Calculations on Ti4C2TeSe [P-6m2] with DFT (PBEsol) yield a volume of 14 Å³ per atom.

With DFT (PBEsol), we obtain for tetragonal Mn2CoAl3 [P4/mmm] a lowest optical phonon at the zone centre (negative if imaginary) of 158.1 cm⁻¹.

With MACE-MPA-0 (machine-learned potential), we obtain for tetragonal CdTiN2 [I-42d] a lowest optical phonon at the zone centre (negative if imaginary) of 94.71 cm⁻¹.

Calculations on MnCo2Al2Ga2 [F222] with LDA (VWN) (remark: doubtful: it includes the strain energy of another functional's geometry) yield an energy relative to the P4mm order of -2.545 meV/atom.